First-principles data

Compound  Case  Theory  Result
gaseous InCl3(NCMe)  name: (acetonitrile)trichloroindium  ωB97M-V//ωB97X-D3(BJ)  Cl 3p share of the orbital emptied by vertical ionization 99 %; root-mean-square radius of the orbital emptied by vertical ionization 2.2 Å
gaseous GeCl2(OtBu)  name: (tert-butoxo)dichlorogermanium  ωB97M-V//ωB97X-D3(BJ)  Cl 3p share of the orbital emptied by vertical ionization 29 %; Ge 4s share of the orbital emptied by vertical ionization 25 %; Ge 4p share of the orbital emptied by vertical ionization 23 %; O 2p share of the orbital emptied by vertical ionization 15 %; share of the orbital emptied by vertical ionization that lies outside the free atoms' occupied shells 4 %; root-mean-square radius of the orbital emptied by vertical ionization 2.0 Å
gaseous SnCl2(NMe3)  name: dichloro(trimethylamine)tin  ωB97M-V//ωB97X-D3(BJ)  Cl 3p share of the orbital emptied by vertical ionization 33 %; Sn 5s share of the orbital emptied by vertical ionization 30 %; Sn 5p share of the orbital emptied by vertical ionization 24 %; N 2p share of the orbital emptied by vertical ionization 7 %; root-mean-square radius of the orbital emptied by vertical ionization 2.1 Å
gaseous NbCl5  name: niobium pentachloride  ωB97M-V//ωB97X-D3(BJ)  Cl 3p share of the orbital emptied by vertical ionization 99 %; root-mean-square radius of the orbital emptied by vertical ionization 2.1 Å
gaseous SbCl4  name: antimony tetrachloride  ωB97M-V//ωB97X-D3(BJ)  Cl 3p share of the orbital emptied by vertical ionization 60 %; Sb 5s share of the orbital emptied by vertical ionization 24 %; Sb 5p share of the orbital emptied by vertical ionization 13 %; root-mean-square radius of the orbital emptied by vertical ionization 2.3 Å
gaseous SnFCl2  name: dichlorofluorotin  ωB97M-V//ωB97X-D3(BJ)  Cl 3p share of the orbital emptied by vertical ionization 34 %; Sn 5s share of the orbital emptied by vertical ionization 32 %; Sn 5p share of the orbital emptied by vertical ionization 23 %; F 2p share of the orbital emptied by vertical ionization 8 %; share of the orbital emptied by vertical ionization that lies outside the free atoms' occupied shells 4 %; root-mean-square radius of the orbital emptied by vertical ionization 2.0 Å
gaseous LaCl3(NHMe2)  name: trichloro(dimethylamine)lanthanum  ωB97M-V//ωB97X-D3(BJ)  Cl 3p share of the orbital emptied by vertical ionization 95 %; root-mean-square radius of the orbital emptied by vertical ionization 2.8 Å
gaseous SiH3Cl  name: chlorosilane  ωB97M-V//ωB97X-D3(BJ)  Cl 3p share of the orbital emptied by vertical ionization 68 %; H 1s share of the orbital emptied by vertical ionization 26 %; Si 3p share of the orbital emptied by vertical ionization 5 %; root-mean-square radius of the orbital emptied by vertical ionization 1.7 Å